Q: What does PBEsol+D3 give for orthorhombic BaSr3O3 (space group Ima2) (remark: doubtful: it includes the strain energy of another functional's geometry)?
A: The energy relative to the R3m ordering is 2.293 meV/atom.

Task: estimate the PET-MAD-S 1.6 (machine-learned potential) result for monoclinic MgAl2Se2Te2 (space group C2).
Answer: heat of formation -0.9 eV/atom

Q: What does DFT-PBEsol give for CsCl-type MgO?
A: The directionally averaged hole effective mass (harmonic mean) is 1.144 m_e.

Q: What does HSE06+D3 give for orthorhombic Ge2H6O2Se (space group Cmcm) (in the Ge2H6O2S lattice)?
A: The mean NN distance is 1.550 angstrom and the average nearest-neighbor distance at the 2-coordinate Se site is 1.648 angstrom.